At the r2SCAN level, orthorhombic ScZrZn6 (Amm2) shows a computed band-gap energy of 0.00 eV.

At the HSE06 level, orthorhombic dipotassium yttrium pentafluoride (Pnma) shows a computed band-gap energy of 9.22 eV.

According to HSE06, rhombohedral Mn3FeS6 (R-3) has a computed band-gap energy of 0.00 eV.

According to r2SCAN, tetragonal CoNiPt4 (P4/mmm) has a computed band-gap energy of 0.00 eV.